Simulation summary

Q: What does DFT-r2SCAN give for the Pt-Sn compound Pt₃Sn (P6₃/mmc, No. 194)?
A: The average QTAIM atomic volume of Pt is 17.2 Å³ and the average QTAIM atomic volume of Sn is 13.6 Å³.

Task: estimate the DFT-r2SCAN result for the Nb-Mn-Al compound Nb₂MnAl₃ (P6₃/mmc, No. 194).
Answer: average QTAIM atomic volume of Nb 17.6 Å³, average QTAIM atomic volume of Mn 18.1 Å³ and average QTAIM atomic volume of Al 13.3 Å³

Task: estimate the DFT-r2SCAN result for RuRh5Pd2 (I4/mmm).
Answer: average QTAIM atomic volume of Ru 13.2 Å³, average QTAIM atomic volume of Rh 13.9 Å³ and average QTAIM atomic volume of Pd 14.6 Å³

Task: estimate the DFT-r2SCAN result for PtS₂Se₃Y₆ (C2/m, No. 12).
Answer: average QTAIM atomic volume of Y 15.6 Å³, average QTAIM atomic volume of Pt 35.0 Å³, average QTAIM atomic volume of Se 31.8 Å³ and average QTAIM atomic volume of S 27.9 Å³

Q: What does r²SCAN+rVV10 give for C₈H₇KO₂S (P2₁/c, No. 14)?
A: The average QTAIM atomic volume of K is 20.3 Å³, the average QTAIM atomic volume of H is 6.3 Å³, the average QTAIM atomic volume of C is 9.9 Å³, the average QTAIM atomic volume of O is 15.7 Å³ and the average QTAIM atomic volume of S is 32.4 Å³.

Task: estimate the r²SCAN+rVV10 result for C₇H₉N (P4₃, No. 78).
Answer: average QTAIM atomic volume of C 10.6 Å³, average QTAIM atomic volume of H 5.8 Å³ and average QTAIM atomic volume of N 15.2 Å³

Task: estimate the DFT-r2SCAN result for B₂O₆PbRa (R3̄, No. 148).
Answer: average QTAIM atomic volume of Ra 28.7 Å³, average QTAIM atomic volume of Pb 13.6 Å³, average QTAIM atomic volume of B 1.7 Å³ and average QTAIM atomic volume of O 16.1 Å³

Task: estimate the r²SCAN+rVV10 result for C₁₅H₂₂O₃ (P1, No. 1).
Answer: average QTAIM atomic volume of C 8.8 Å³, average QTAIM atomic volume of H 6.2 Å³ and average QTAIM atomic volume of O 15.3 Å³

Task: estimate the DFT-r2SCAN result for Sc4RhPt3 (P4/mmm).
Answer: average QTAIM atomic volume of Sc 10.1 Å³, average QTAIM atomic volume of Rh 23.1 Å³ and average QTAIM atomic volume of Pt 25.4 Å³

Task: estimate the DFT-r2SCAN result for the Y-Rh compound Y₃Rh₂ (R3̄, No. 148).
Answer: average QTAIM atomic volume of Y 17.9 Å³ and average QTAIM atomic volume of Rh 31.5 Å³

Task: estimate the DFT-r2SCAN result for the Nb-Co-Cu compound NbCo₄Cu (F4̄3m, No. 216).
Answer: average QTAIM atomic volume of Nb 13.6 Å³, average QTAIM atomic volume of Co 11.7 Å³ and average QTAIM atomic volume of Cu 12.5 Å³

Q: What does r²SCAN+U give for Cl₄INaU (C2/m, No. 12)?
A: The average QTAIM atomic volume of Na is 10.1 Å³, the average QTAIM atomic volume of U is 20.0 Å³, the average QTAIM atomic volume of I is 52.4 Å³ and the average QTAIM atomic volume of Cl is 36.5 Å³.